First-principles data

formula, case, method, remark, result
"fluorinated α-Al2O3(1-102), with 8.2 terminal F and 8.2 bridging F per nm²", surface Al atom (bonded to 3 F and 3 O; 1.6 Å below the surface's top heavy atom; one of 10 alike), r2SCAN ΔSCF on r2SCAN+rVV10 geometries, "its lab check passed, but had no case like this; the surface is metastable, as it has a lower form; its calibration, in a metal, may not carry over", Al 2p3/2 XPS binding energy on the vacuum scale with single-line experimental calibration 84.54 eV
low-cristobalite SiO2 (101) facet terminated by single silanols at 4.9/nm², "Al atom (in CH3Al; bonded to C, and to 2 O of the surface) of the adsorbed product of the step O-AlMe2* + H → O-AlMe* + CH4 (earlier: AlMe3 monomer binds at O-H and loses Me as CH4), adsorption density 0.61 nm⁻²", r2SCAN ΔSCF on r2SCAN+rVV10 geometries, "its lab check passed, but had no case like this; its calibration, in a metal, may not carry over; the product may have lower forms", "Al 2p3/2 core-level binding energy (CLBE, from the surface's pre-adsorption vacuum level, aligned to one measured peak) 79.48 eV"
clean Al(111), "surface Al atom (bonded to 8 Al, and to Mo of the adsorbate; level with the adsorbate-free surface's top heavy atom; one of 2 alike) beside the adsorbed product of the step MoCl5 → MoCl4* + Cl*, adsorption density 0.91 nm⁻²", RPBE ΔSCF on r2SCAN+rVV10 geometries, "its lab check passed, but had no case like this; the product may have lower forms", BE(Al 2p3/2) relative to the Fermi edge with single-line experimental calibration 72.57 eV; Al 2p3/2 CLS relative to the substrate component -0.07 eV
bare NiAl(110), "surface Al atom (bonded to 6 Ni and 2 Al, and to N of the adsorbate; 0.3 Å above the adsorbate-free surface's top heavy atom) beside intact adsorbed NMe3, coverage 1.08 per nm²", RPBE ΔSCF on r2SCAN+rVV10 geometries, "its lab check passed, but had no case like this; its calibration, in a metal, may not carry over", BE(Al 2p3/2) relative to the Fermi edge with single-line experimental calibration 72.77 eV
bare AlN(10-10), "Al atom (bonded to 3 C, and to N of the surface) of intact adsorbed AlMe3, coverage 1.08 per nm²", r2SCAN ΔSCF on r2SCAN+rVV10 geometries, "its lab check passed, but had no case like this; its calibration, in a metal, may not carry over; at best metastable, as a reacted form is lower", "Al 2p3/2 core-level binding energy (CLBE, from the surface's pre-adsorption vacuum level, aligned to one measured peak) 77.81 eV"
bare RuAl (110) substrate, "surface Al atom (bonded to 6 Ru and 2 Al, and to O of the adsorbate; 0.1 Å above the adsorbate-free surface's top heavy atom) beside intact adsorbed Ti(OMe)4, adsorption density 1.00 nm⁻²", RPBE ΔSCF on r2SCAN+rVV10 geometries, "its lab check passed, but had no case like this; its calibration, in a metal, may not carry over", BE(Al 2p3/2) relative to the Fermi edge with single-line experimental calibration 72.32 eV
"Ir(111), with a quarter layer of O in fcc hollows (2×2)", "Al atom (bonded to O and 2 C, and to O of the surface) of intact adsorbed AlMe2(OiPr), coverage 0.98 per nm²", r2SCAN ΔSCF on r2SCAN+rVV10 geometries, "its lab check passed, but had no case like this; its calibration, in a metal, may not carry over; at best metastable, as a reacted form is lower", BE(Al 2p3/2) relative to the Fermi edge with single-line experimental calibration 72.33 eV